Formula  Symmetry  Case  Method  Result
Sr₃TiRu₂O₉  Cmmm  ε_[100] = +1.5%, uniaxial  PBE  N(E) within ~0.4 eV of EF 0.354 states/eV per atom; electron spin polarization in an energy window around EF -20.25 %; largest on-site spin moment 1.218 μ_B; strain-induced change in total energy 1.866 meV per atom; uniaxial normal stress (compression negative) 3.187 GPa
W₂V₂S₇Te  P3m1  -  PBE+D3(BJ)  N(E) within ~0.4 eV of EF 0.375 states/eV per atom; electron spin polarization in an energy window around EF -25.85 %; largest on-site spin moment 0.752 μ_B